Simulation summary

According to PET-OMat-S (machine-learned potential), Nb3AsP2 (P-6m2) has a polycrystalline shear modulus in the Voigt-Reuss-Hill approximation of 110.0 GPa, a Hill Young's modulus E_H of 273.1 GPa, an elastic stiffness coefficient c11 of 254.9 GPa, an elastic stiffness coefficient c12 of 112.8 GPa, an elastic stiffness coefficient c13 of 122.2 GPa and an elastic stiffness coefficient c33 of 399.6 GPa.
According to hybrid DFT (HSE06), SrSnS2 (P4/mmm) has a Debye temperature from elastic constants of 299.6 K.
At the DFT (r2SCAN) level, Zn7P (Fm-3m, #225) (fixed Cu7P cell) shows a mean nearest-neighbor separation of 2.540 angstrom and a mean bond length between the Zn site and its 12 nearest neighbours of 2.540 angstrom.
According to GAM, Cu2HgSiSe3S (Cm, #8) has an ω_max(Γ) of the simulation cell of 460.5 cm-1 and a ΔH_mix relative to Cu2HgSiS4 (I-42m) and Cu2HgSiSe4 (I-42m) of 2.305 meV atom⁻¹.
According to vdW-DF2, YZr2Pt3 (P4/mmm) has a volume per atom of 21 Å³/atom.
At the HSEsol level, LaScPt2Zn (I-4m2, #119) (-1.5% (001) biaxial strain) (remark: without LO-TO splitting) shows a highest Γ-point phonon frequency of 255 cm-1.
According to SevenNet-l3i5 (machine-learned potential), SrOs2O6 (P-31m, #162) has a heat of formation of -1.5 eV per atom.
According to PBEsol+DMFT, D022 VPt3 (I4/mmm, #139) ([110] axis strained uniaxially by +1.5%) has a largest paramagnetic-state d-shell local moment at long times of 0.667 μ_B, a maximum equal-time d-shell moment of 1.979 μ_B and a quasiparticle mass renormalization of 1.395.
At the BEEF-vdW level, WPt8 (I4/mmm, #139) shows a heat of formation of -0.2 eV per atom.
At the MACE-MPA-0 (machine-learned potential) level, Sr2SnSe3 (P-3m1, #164) shows a volume per atom of 31 Å³/atom.
At the DFT-PBEsol level, RbIF (I4/mmm, #139) (remark: without LO-TO splitting) shows a highest Γ-point phonon frequency of 272 cm-1.
According to PBEsol+U, Cd2NF (I41/amd, #141) has an electronic density of states near the Fermi level (within about 0.2 eV) of 0.105 states/eV per atom.